compound & space group & system & method & result \\
\hline
TlLa2O2 & I4/mmm & - & GGA-PBEsol & modulus of rigidity (G) 28 GPa; Young's modulus E 73 GPa \\
iron nickel phosphide (FeNiP$_6$) & C2/m & (011) slab, spin-restricted & r²SCAN & specific surface energy 1.52 J m⁻² \\